Calculated properties

[r2SCAN meta-GGA] RbLiNpO3 in Cmcm, No. 63, 237Np Mössbauer resonance: Np Mössbauer isomer shift with respect to NpAl2 = -7 mm/s
[r2SCAN meta-GGA] Np2Ir3Zn in R-3m, No. 166, 237Np Mössbauer resonance: Np Mössbauer isomer shift with respect to NpAl2 = -10 mm/s
[r2SCAN meta-GGA] K2TlNpCl6 in P21/c, No. 14, 237Np Mössbauer resonance: Np Mössbauer isomer shift with respect to NpAl2 = 29 mm/s
[r2SCAN meta-GGA] Na4Np3TiS8 in R-3m, No. 166, 237Np Mössbauer resonance: Np Mössbauer isomer shift with respect to NpAl2 = 18 mm/s
[r2SCAN meta-GGA] Li2Cu2NpSe4 in C2/m, No. 12, 237Np Mössbauer resonance: Np Mössbauer isomer shift with respect to NpAl2 = 3 mm/s
[r²SCAN+rVV10] RbAgNpTe3 in Cmcm, No. 63, 237Np Mössbauer resonance: Np Mössbauer isomer shift with respect to NpAl2 = 8 mm/s
[r²SCAN+rVV10] Np(HF2)F4 in C2/m, 237Np Mössbauer spectrum: Np Mössbauer isomer shift with respect to NpAl2 = -35 mm/s
[r2SCAN meta-GGA] Cd2FeNpO6 in P-1, 237Np Mössbauer spectrum: Np Mössbauer isomer shift with respect to NpAl2 = -57 mm/s
[r2SCAN meta-GGA] NaNpMo2O8 in I-4, No. 82, 237Np Mössbauer resonance: Np Mössbauer isomer shift with respect to NpAl2 = 28 mm/s
[r²SCAN+rVV10] K4UNp3S8 in R-3m, 237Np Mössbauer spectrum: Np Mössbauer isomer shift with respect to NpAl2 = 23 mm/s
[r²SCAN+rVV10] CuNpI6 in C2/m, 237Np Mössbauer spectrum: Np Mössbauer isomer shift with respect to NpAl2 = 2 mm/s
[r2SCAN meta-GGA] Na2MnNp2S6 in C2/m, No. 12, 237Np Mössbauer resonance: Np Mössbauer isomer shift with respect to NpAl2 = -4 mm/s
[r2SCAN meta-GGA] FeSc2NpO8 in Cmmm, No. 65, 237Np Mössbauer resonance: Np Mössbauer isomer shift with respect to NpAl2 = -82 mm/s
[r2SCAN meta-GGA] K2Ba2NpO6 in C2/m, No. 12, 237Np Mössbauer resonance: Np Mössbauer isomer shift with respect to NpAl2 = -60 mm/s
[r²SCAN+rVV10] NpHCl5 in C2/c, 237Np Mössbauer spectrum: Np Mössbauer isomer shift with respect to NpAl2 = -3 mm/s
[r²SCAN+rVV10] Rb2NpS2Cl2 in I4/mmm, No. 139, 237Np Mössbauer resonance: Np Mössbauer isomer shift with respect to NpAl2 = -3 mm/s
[r²SCAN+rVV10] K2ScNpSe4 in P2/m, No. 10, 237Np Mössbauer resonance: Np Mössbauer isomer shift with respect to NpAl2 = 21 mm/s
[r2SCAN meta-GGA] KNpSnCl6 in P-31c, 237Np Mössbauer spectrum: Np Mössbauer isomer shift with respect to NpAl2 = 30 mm/s
[r²SCAN+rVV10] K4Np3PuSe8 in R-3m, 237Np Mössbauer spectrum: Np Mössbauer isomer shift with respect to NpAl2 = 23 mm/s
[r2SCAN meta-GGA] Sr4PaNp3N8 in R-3m, No. 166, 237Np Mössbauer resonance: Np Mössbauer isomer shift with respect to NpAl2 = -5 mm/s
[r2SCAN meta-GGA] Tl2NpI2Cl4 in I4/mmm, 237Np Mössbauer spectrum: Np Mössbauer isomer shift with respect to NpAl2 = -4 mm/s
[r2SCAN meta-GGA] Li7NpO6 in R3, No. 146, 237Np Mössbauer resonance: Np Mössbauer isomer shift with respect to NpAl2 = -39 mm/s
[r²SCAN+rVV10] KLiNpTe3 in P21/m, No. 11, 237Np Mössbauer resonance: Np Mössbauer isomer shift with respect to NpAl2 = 7 mm/s
[r2SCAN meta-GGA] PbPtNpO6 in P-31c, No. 163, 237Np Mössbauer resonance: Np Mössbauer isomer shift with respect to NpAl2 = -57 mm/s
[r²SCAN+rVV10] NpIBrF in R3m, No. 160, 237Np Mössbauer resonance: Np Mössbauer isomer shift with respect to NpAl2 = 34 mm/s
[r2SCAN meta-GGA] LiGaNpCl6 in P42nm, No. 102, 237Np Mössbauer resonance: Np Mössbauer isomer shift with respect to NpAl2 = -3 mm/s
[r2SCAN meta-GGA] Ba2CrNpS6 in C2/m, No. 12, 237Np Mössbauer resonance: Np Mössbauer isomer shift with respect to NpAl2 = -18 mm/s
[r²SCAN+rVV10] Tl2AcNpSe4 in P2/m, No. 10, 237Np Mössbauer resonance: Np Mössbauer isomer shift with respect to NpAl2 = 25 mm/s
[r2SCAN meta-GGA] Tl2NpTa3O12 in R-3m, No. 166, 237Np Mössbauer resonance: Np Mössbauer isomer shift with respect to NpAl2 = -83 mm/s, Mössbauer quadrupole coupling of neptunium = -8.60 mm/s, neptunium electric field gradient (V_zz) = -4.40 ×10²¹ V/m², electric field gradient asymmetry η at the neptunium nucleus = 0.00
[r²SCAN+rVV10] NpOCl4 in I4/m, 237Np Mössbauer spectrum: Np Mössbauer isomer shift with respect to NpAl2 = -50 mm/s
[r²SCAN+rVV10] MnNp2Cl8 in C2/m, No. 12, 237Np Mössbauer resonance: Np Mössbauer isomer shift with respect to NpAl2 = 31 mm/s
[r²SCAN+rVV10] Rb2Bi2NpS6 in C2/m, No. 12, 237Np Mössbauer resonance: Np Mössbauer isomer shift with respect to NpAl2 = -5 mm/s